Calculations on the (11-20) layered α-AlLiO2 surface (thickness t = 8.5 Å) with PBE yield a calculated band gap of 3.55 eV.
With PBEsol, we obtain for Nb_Ta in TaTiGe2Si2 in C2 (1 out of 6) a substitution energy of -0.32 eV.